We ran PBEsol on ordered Sc$_{0.8}$Al$_{0.2}$N (R-3m) and found that its heat of formation is -1.89 eV per atom.